HISS run on NiB in Cmcm, -4.5% [010] uniaxial strain (remark: without LO-TO splitting) finished: highest zone-center phonon frequency = 843 cm⁻¹
GGA-PBEsol run on Ga2AlN2P in Imm2 (remark: without LO-TO splitting) finished: highest zone-center phonon frequency = 651 cm⁻¹